Simulation summary

| Crystal | Space group | Theory | Result |
|---|---|---|---|
| Y2Ni2Ir | C2/c | r2SCAN | volume-normalised absorption cross-section of a small spherical particle in water over 400–700 nm 14 μm²/μm³; volume-normalised absorption cross-section of a small spherical particle in water over 700–1350 nm 4.7 μm²/μm³ |
| LiBeP | P4/nmm | r2SCAN shifted to the HSE06 gap | refractive index n (λ → ∞) 2.80; optical permittivity ε_opt 7.84; refractive index n (λ = 589 nm) 3.01; birefringence Δn at long wavelengths 0.124; birefringence Δn at 589 nm 0.151; direct-transition absorption onset at α = 1 × 10⁴ cm⁻¹ 3.04 eV |